Simulation summary

crystal	symmetry	theory	B_0 [GPa]
HgZn3S2Te2	#156	Stillinger-Weber (force field)	85
thallium scandium cadmium fluoride (TlScCdF6)	#149	DFT-PBEsol	31
hafnium tungsten boride (Hf2WB2)	#127	DFT-PBEsol	229
LaNi2Si	Pmmn	PET-OMat-S (machine-learned potential)	92
intermetallic TiFeCo3Au	#160	MACE-MPA-0 (machine-learned potential)	193
intermetallic TiNb3W2Al2	#107	PET-OMAD-S (machine-learned potential)	165
FeNi2Ge	Fm-3m	HSEsol	204
rubidium sodium indium iodide (Rb2NaInI4)	#10	PET-OMat-S (machine-learned potential)	11